formula  space group  method  cell volume per atom [Å^3/atom]
Co2TaSi2  I4/mmm  r2SCAN  12
LaAuO2  P2/c  optPBE-vdW  19